According to rev-vdW-DF2, C2HgN2Te2 [Cmce] has a density of states within about 0.4 eV of the Fermi level of 0.353 states/eV per atom.

At the DFT (PBEsol) level, Bi2 Li1 Na1 Te4 [Imma, #74] (Imma order with 62% unlike pairs) shows a volume of 29.9 Å³/atom.

According to PBEsol+D3, PbLa2O4 [Cmcm] has a hole mass (harmonic mean over directions) of 1.115 m_e.

According to HSE06 hybrid DFT, Cd1 K2 [P6/mmm, #191] has a formation energy of 0.11 eV/atom.

At the DFT-LDA level, Sc2Co9Ga [P4/mmm] shows a density of states within about 0.4 eV of the Fermi level of 1.655 states/eV per atom, a spin polarisation near the Fermi level of -20.96 % and a largest spin moment on one atom of 0.890 μB.

At the PET-OMat-S (machine-learned potential) level, Hg2 Pd1 Ta1 [P4/mmm, #123] shows an elastic constant C44 of 59.60 GPa, a Poisson's ratio (Hill average) of 0.383, a longitudinal speed of sound in a polycrystal of 3.358 km/s, a transverse speed of sound in a polycrystal of 1.462 km/s and an elastic Debye temperature of 184.4 K.

According to HSE06 hybrid DFT, NaLa2TlTe4 [P2/m] (remark: doubtful) has a mean electron effective mass of 0.54 m_e.

According to evGW@r2SCAN, CaS2C2O6F6 [R-3] (+1.2% biaxial strain in the (0001) plane) has a calculated band gap of 11.24 eV.